Relaxed structures from a DFT study of an N vacancy near the interface of SiO2 on the polar faces of Al0.25Ga0.75N

They can include metastable forms and reference structures, such as a clean host or a free molecule. Learned potentials proposed many of the starting structures, and made any amorphous part.

A periodic cell (Al40Ga118H12N149O146Si66, charge +3), relaxed in HSE06:
531
Lattice="11.0371 11.4701 0 -11.9201 11.4701 0 0.8757 -0.6175 24.9292" pbc="T T T"
N -9.142 8.822 0.449
N 2.271 8.876 0.415
N -2.961 7.172 0.476
N -3.365 18.561 0.459
N 3.365 5.824 0.625
N -6.857 11.075 0.581
N 4.607 11.06 0.603
N -2.051 4.128 0.652
N 0.181 6.452 0.667
N -6.034 7.928 0.686
O 5.609 7.873 0.677
N -2.468 15.612 0.731
N 5.831 16.346 0.724
N -5.634 16.354 0.715
N 2.899 17.173 0.716
N -0.21 17.89 0.715
N 1.048 3.391 0.778
N -0.737 9.574 0.833
N 7.72 10.238 0.769
N -3.695 10.325 0.839
N -10.041 11.878 0.832
N 9.905 12.536 0.843
N -1.169 20.998 0.794
N 1.431 11.906 0.862
N -1.553 12.606 0.923
N -4.681 13.378 0.865
N 6.781 13.356 0.919
N -7.777 14.177 0.915
N 3.718 14.166 0.948
N 0.621 14.861 0.871
Ga -3.418 5.393 1.232
Ga -1.179 7.713 1.224
Ga -7.359 9.299 1.223
Al -10.412 10.052 1.245
Ga -1.534 19.147 1.243
Ga 2.797 4 1.345
Ga -0.312 4.698 1.298
Ga 1.909 7.048 1.253
Ga -4.241 8.505 1.304
Ga 3.919 9.419 1.284
Al 1.006 10.097 1.293
Ga -8.188 12.317 1.307
Ga 1.549 18.498 1.287
Al 0.576 1.636 1.395
Ga -2.446 2.373 1.386
Al 5.05 6.124 1.382
Ga 7.418 8.451 1.37
Al 9.476 10.809 1.376
Al -2.003 10.855 1.444
Ga -5.128 11.546 1.355
Ga 6.339 11.555 1.427
Ga 3.259 12.37 1.354
Ga 2.377 15.449 1.44
Ga -0.7 16.168 1.397
Ga -3.845 16.817 1.365
Al 4.619 17.636 1.374
Al 0.139 13.136 1.477
Ga -2.9 13.835 1.454
Ga -6.009 14.606 1.506
Ga 5.485 14.654 1.521
N -0.295 4.691 3.24
N -3.424 5.441 3.219
N 5.034 6.222 3.24
N 1.987 7.018 3.22
N -1.189 7.72 3.194
N -4.303 8.483 3.247
N 7.194 8.454 3.248
N -7.358 9.23 3.212
N 4.119 9.214 3.187
N 1.114 9.988 3.189
N 9.434 10.768 3.249
N -1.628 19.173 3.201
N 0.664 21.445 3.165
N 0.62 1.64 3.259
N 2.818 4.017 3.282
N -2.027 10.797 3.308
N 6.342 11.535 3.325
N -5.14 11.563 3.295
N -8.192 12.331 3.263
N 3.293 12.32 3.293
N 0.189 13.114 3.329
N 8.552 13.861 3.322
N -0.732 16.159 3.314
N -3.87 16.903 3.28
N 4.587 17.684 3.271
N 1.555 18.478 3.258
N -2.938 13.872 3.37
N -6.003 14.681 3.397
N 5.481 14.673 3.422
N 2.385 15.464 3.366
Ga -9.973 11.797 3.85
Ga -1.124 20.968 3.849
Ga 1.037 3.433 3.903
Ga -2.068 4.203 3.906
Al -5.136 4.978 3.926
Al 3.263 5.749 3.89
Ga 0.167 6.475 3.862
Ga -2.953 7.216 3.887
Al -6.04 7.988 3.865
Al 5.444 7.979 3.87
Al 2.373 8.751 3.89
Ga -0.698 9.496 3.866
Ga -3.815 10.271 3.921
Ga 7.684 10.267 3.943
Ga -6.902 11.024 3.917
Ga 1.507 11.8 3.9
Ga 9.892 12.577 3.905
Ga -7.805 14.131 3.927
Al 2.848 17.218 3.922
Ga -0.242 17.95 3.902
Ga -3.362 18.671 3.939
Al 1.956 20.233 3.878
Ga 4.579 11.03 3.953
Ga -1.586 12.583 3.957
Ga -4.707 13.336 3.985
Ga 6.792 13.352 3.975
Ga 3.698 14.134 3.972
Ga 0.614 14.9 3.973
Ga -2.496 15.658 3.972
Al -5.592 16.433 3.95
N 1.008 3.441 5.831
N -2.023 4.208 5.846
N 3.246 5.757 5.779
N 0.2 6.449 5.823
N -2.942 7.244 5.832
N -6.053 8.026 5.769
N 5.427 8.027 5.758
N 2.417 8.739 5.793
N -0.691 9.511 5.802
N -9.978 11.81 5.789
N 1.506 11.809 5.827
N 9.887 12.57 5.832
N -5.587 16.445 5.82
N 5.899 16.442 5.812
N 2.806 17.224 5.814
N 1.971 20.211 5.796
N -1.138 20.979 5.787
N -3.847 10.31 5.867
N 7.635 10.3 5.871
N -6.875 11.012 5.871
N 4.606 11.002 5.885
N -1.591 12.581 5.875
N -4.723 13.312 5.904
N 6.763 13.302 5.895
N -7.802 14.125 5.856
N 3.684 14.115 5.893
N 0.567 14.912 5.889
N -2.466 15.682 5.892
N -0.242 17.922 5.856
N -3.382 18.711 5.86
Ga 2.785 3.958 6.444
Al -0.282 4.691 6.434
Al 1.937 6.978 6.412
Al -7.327 9.255 6.446
Ga 8.558 13.863 6.449
Al 1.504 18.455 6.43
Ga 0.625 21.504 6.447
Ga 0.626 1.621 6.453
Ga -3.383 5.461 6.512
Ga 5.015 6.246 6.509
Ga -1.165 7.74 6.456
Ga -4.293 8.504 6.495
Ga 7.186 8.502 6.514
Al 4.151 9.249 6.46
Ga 1.062 10.031 6.465
Ga -2.04 10.775 6.457
Ga 9.45 10.777 6.454
Al -5.15 11.554 6.487
Al 6.337 11.556 6.493
Ga -8.22 12.313 6.466
Ga 3.262 12.312 6.498
Ga 0.184 13.092 6.495
Ga -2.931 13.86 6.479
Ga -6.024 14.653 6.496
Ga 5.471 14.659 6.496
Ga 2.353 15.432 6.474
Al -0.72 16.166 6.477
Ga -3.831 16.927 6.542
Ga 4.586 17.719 6.507
Ga -1.596 19.218 6.478
N -0.284 4.665 8.312
N 1.941 6.96 8.303
N 1.498 18.433 8.323
N 0.657 1.577 8.39
N 2.817 3.921 8.37
N -1.19 7.769 8.393
N -7.293 9.233 8.353
N 4.188 9.228 8.359
N -10.405 10.094 8.404
N 1.077 10.092 8.416
N -2.03 10.764 8.383
N 9.45 10.763 8.377
N -5.154 11.577 8.374
N 6.327 11.574 8.377
N -8.244 12.358 8.413
N 3.24 12.352 8.437
N 0.219 13.046 8.425
N -2.935 13.854 8.385
N 8.546 13.851 8.36
N -6.051 14.698 8.436
N 5.434 14.696 8.439
N 2.378 15.389 8.398
N -0.727 16.138 8.35
N -1.631 19.243 8.41
N -3.432 5.441 8.456
N -6.408 6.246 8.49
N 5.067 6.247 8.485
N -4.334 8.48 8.45
N 7.142 8.479 8.46
N -3.877 16.913 8.476
Ga 0.128 6.458 8.929
Ga 2.389 8.755 8.916
Al -7.801 14.147 8.936
Al 3.685 14.146 8.948
Ga 1.949 20.233 8.918
Ga 1.038 3.389 9.025
Ga -2.051 4.163 9.007
Ga 3.281 5.684 9.029
Ga -3.813 10.28 9.002
Ga 7.671 10.283 9.007
Ga -6.914 11.042 9.019
Ga 4.57 11.039 9.036
Al -9.959 11.839 9.038
Ga -1.603 12.566 8.983
Ga 9.878 12.571 8.968
Ga -4.708 13.377 9.027
Ga 6.777 13.38 9.024
Ga -2.494 15.633 9.035
Ga 2.845 17.157 9.037
Ga -0.31 17.934 8.953
Ga -2.955 7.237 9.098
Al -6.047 8.01 9.146
Ga -0.693 9.534 9.081
Al 1.525 11.836 9.062
Ga 0.6 14.86 9.055
Al -5.595 16.42 9.144
Al 5.889 16.422 9.136
Ga -3.394 18.71 9.115
Ga -1.128 21.01 9.088
Al 5.43 8.006 9.158
N 0.163 6.484 10.847
N 2.366 8.683 10.843
N -7.829 14.197 10.768
N 3.652 14.193 10.777
N 1.924 20.161 10.848
N -2.039 4.104 10.912
N -3.778 10.291 10.913
N 7.705 10.292 10.915
N -1.615 12.583 10.877
N 9.865 12.585 10.864
N -2.483 15.576 10.94
N -0.277 17.959 10.872
N 0.996 3.308 10.964
N 3.209 5.723 11.005
N -2.937 7.24 11.033
N -6.947 11.025 11.003
N 4.537 11.019 11.015
N -9.925 11.858 10.982
N 1.56 11.855 11.007
N -4.663 13.384 10.968
N 6.818 13.385 10.967
N 0.554 14.778 10.994
N 2.767 17.194 11.012
N -3.377 18.713 11.046
N -6.13 8.083 11.129
N 5.35 8.076 11.137
N -0.644 9.578 11.071
N -5.603 16.402 11.097
N 5.876 16.402 11.094
N -1.081 21.052 11.078
Al 1.879 6.95 11.178
Al 1.443 18.427 11.186
Al 0.554 1.539 11.545
Ga -0.278 4.67 11.514
Ga 9.443 10.834 11.55
Ga -5.123 11.58 11.513
Ga 6.36 11.581 11.515
Ga -8.118 12.471 11.484
Ga 3.371 12.472 11.517
Al 8.589 13.84 11.543
Ga -0.718 16.144 11.54
Ga 2.75 3.89 11.64
Al -7.531 9.337 11.647
Ga 1.184 10.044 11.575
Ga -10.29 10.055 11.589
Ga -2.041 10.828 11.55
Al 0.11 13.003 11.564
Al -2.895 13.835 11.551
Ga -6.097 14.551 11.578
Ga 5.383 14.551 11.579
Ga -3.312 5.405 11.654
Ga -1.141 7.734 11.731
Ga -4.255 8.539 11.674
Ga 7.226 8.542 11.683
Al 3.947 9.328 11.655
Ga 2.315 15.362 11.651
Ga -3.757 16.879 11.673
Ga -1.581 19.211 11.747
Ga 4.976 6.216 11.804
Ga 4.536 17.694 11.794
O -6.836 13.475 13.028
O 4.609 13.453 13.034
O -8.832 9.746 13.106
O 2.683 9.698 13.104
O 0.242 0.942 13.157
H 2.798 3.784 13.162
O -0.1 5.152 13.245
H -0.926 7.844 13.248
O -0.216 12.396 13.169
O -2.61 13.594 13.239
O 8.888 13.608 13.229
H 2.379 15.252 13.172
O -5.001 11.379 13.278
O 6.503 11.411 13.282
O -0.555 16.633 13.27
H -1.384 19.327 13.267
O -2.786 5.242 13.366
O -3.952 8.905 13.44
O 7.532 8.926 13.444
O -3.241 16.751 13.392
O 4.976 6.07 13.63
O 4.518 17.572 13.62
O -2.409 11.032 13.712
O 9.09 11.046 13.706
Si -1.631 12.539 13.947
Si 9.867 12.556 13.94
Si -3.992 10.395 14.026
Si 7.506 10.418 14.024
Si -1.4 5.236 14.18
Si -1.855 16.716 14.204
Si -6.72 13.748 14.643
Si 4.743 13.749 14.647
O 3.29 7.703 14.703
Si -8.516 9.294 14.693
Si 3.004 9.277 14.693
O 2.776 19.182 14.65
O -5.552 14.891 14.807
O 5.906 14.902 14.76
O -7.127 10.057 14.918
O 4.377 10.075 14.905
Si 4.146 6.35 14.983
Si 3.666 17.852 14.956
O -8.201 14.174 15.133
O -1.313 4.001 15.21
O 2.999 5.22 15.225
O -1.406 6.547 15.165
O 3.278 14.186 15.174
O -1.782 15.462 15.215
O 2.542 16.7 15.201
O -1.839 18.012 15.213
O -0.843 1.457 15.475
O -4.577 10.46 15.543
O 6.927 10.483 15.544
O -6.312 12.486 15.548
O -1.301 12.917 15.478
O 5.174 12.499 15.562
O 0.697 14.698 15.634
O 1.153 3.233 15.7
Si 2.687 3.743 15.81
O -9.632 9.578 15.837
O 1.867 9.565 15.808
Si -6.117 10.917 15.839
Si 5.382 10.928 15.834
Si 2.218 15.232 15.798
O -3.765 5.607 15.874
Si -0.414 2.95 16.004
Si -0.859 14.413 15.986
O -4.162 17.026 15.954
Si -4.797 15.512 16.106
Si 6.643 15.566 16.051
O -6.475 6.595 16.33
Si -2.561 6.669 16.268
Si -2.979 18.117 16.332
O 5.056 6.525 16.358
O -2.861 8.266 16.503
O 8.609 8.239 16.57
O -0.583 9.656 16.639
O 7.669 14.511 16.714
O -1.044 21.118 16.682
O -3.778 14.437 16.753
Si 0.945 9.402 17.144
O 5.448 15.756 17.135
O -5.972 15.7 17.21
Si 0.489 20.873 17.177
Si -2.031 9.385 17.338
O -6.584 10.579 17.342
O 4.92 10.559 17.334
O 2.998 3.792 17.374
Si 9.431 9.382 17.382
O 2.432 15.322 17.377
O -0.883 3.051 17.564
O -2.904 10.724 17.631
O -1.282 14.516 17.56
Si 5.594 5.728 17.699
O -2.057 6.181 17.73
O 8.559 10.726 17.658
Si 5.105 17.248 17.655
O -2.456 17.651 17.8
O 1.071 7.954 17.909
O 0.619 19.413 17.92
Si -2.442 2.986 18.048
Si -2.828 14.4 18.073
O 1.402 10.544 18.224
O -10.118 10.529 18.285
O -4.603 6.282 18.493
O 6.917 6.241 18.554
Si 3.111 4.611 18.733
Si 2.631 16.111 18.743
O 3.895 17.124 18.714
O 4.386 5.615 18.76
O -1.619 8.902 18.835
O 8.377 13.078 18.841
O 1.814 5.552 18.936
Si -3.09 5.782 18.909
Si -6.556 11.04 18.884
Si 4.908 11.016 18.873
O -2.987 13.031 18.891
O -2.088 20.396 18.895
Si -3.465 11.502 18.956
Si 7.986 11.535 18.958
O 4 12.354 19.047
Si -3.492 17.197 18.954
O -2.93 4.171 19.053
O -7.494 12.354 19.094
O -3.324 15.59 19.076
O 1.336 17.037 19.059
O 6.419 11.403 19.221
O -5.045 11.479 19.165
Si 1.365 7.067 19.253
Si 0.927 18.581 19.296
Si 1.199 11.094 19.742
O 3.307 3.425 19.801
O 4.419 9.744 19.785
O -7 9.753 19.79
Si -10.262 11.07 19.814
O 2.91 14.901 19.772
O 2.044 1.16 19.998
O 2.587 7.797 20.033
O 1.627 12.638 19.954
Si -8.396 13.321 20.045
Si 3.104 13.323 20.002
O 2.17 19.315 20.016
Si -1.556 9.827 20.169
Si 9.882 9.853 20.225
O -0.328 10.869 20.178
O -2.596 6.488 20.276
O 0.087 6.879 20.254
O -2.865 10.75 20.265
O 11.199 10.767 20.332
O 8.646 10.867 20.286
O -0.363 18.515 20.314
O -2.997 17.844 20.364
Si -8.175 9.124 20.709
Si 3.233 9.114 20.691
O -9.289 10.287 20.838
O 2.101 10.255 20.796
Si -1.308 7.116 21.024
Si -1.777 18.638 21.061
O -1.449 8.705 21.308
O 3.892 13.343 21.418
O -2.155 20.182 21.365
O -7.601 13.389 21.458
O 5.266 11.163 22.131
O -6.107 11.259 22.112
O -7.777 8.669 22.23
O 3.63 8.685 22.25
O -1.367 6.449 22.546
Si 4.755 12.652 22.544
Si -6.723 12.652 22.553
O -1.736 18.077 22.634
O 5.49 4.527 23.097
O 2.91 5.185 23.189
O -5.303 8.641 23.18
O 4.983 15.678 23.205
O 1.205 18.753 23.235
O -1.211 1.89 23.334
O 0.098 4.257 23.301
O 1.418 7.458 23.273
O 5.963 13.386 23.334
O -5.558 13.517 23.332
O -0.415 15.831 23.322
O -4.306 17.862 23.329
O 1.467 0.724 23.444
O -2.644 4.06 23.353
O -4.05 6.255 23.401
O -1.757 13.452 23.389
O 2.386 16.106 23.351
Si 2.604 8.481 23.51
O 10.048 10.178 23.534
Ga -5.454 10.376 23.529
O 1.064 12.439 23.54
O -2.989 15.818 23.495
O 4.259 18.08 23.546
Si 2.347 19.819 23.544
Ga 1.192 5.663 23.628
O 5.013 6.958 23.574
O -2.722 8.338 23.569
O 7.115 8.864 23.553
O 1.968 9.965 23.637
O -1.153 10.375 23.604
Ga 5.971 10.611 23.65
O -3.715 10.929 23.591
Si -2.497 6.754 23.665
O -9.429 9.808 23.688
O 7.685 11.235 23.67
O -7.844 12.166 23.692
O 3.65 12.197 23.718
Ga 6.632 15.167 23.699
Ga 0.884 17.039 23.703
Si -2.773 17.493 23.683
Si -1.206 3.432 23.76
Si 4.352 5.401 23.764
Si -5.298 7.233 23.841
Ga 10.754 11.91 23.792
Ga -4.988 15.198 23.765
Si 3.829 16.531 23.845
Si 6.509 7.379 23.896
Ga -0.676 12.078 23.876
Si -1.577 14.936 23.892
Si -2.615 9.863 24
Si 8.539 9.946 23.98
Si -9.214 11.375 24.002
Si 2.242 11.498 24.037
H 1.907 2.741 24.684
H 0.08 9.049 24.743
H -0.332 20.424 24.701
H -3.815 12.702 24.773
H 7.62 12.694 24.825
H -6.804 13.547 24.834
H 1.524 14.228 24.777
H 4.687 13.581 24.863
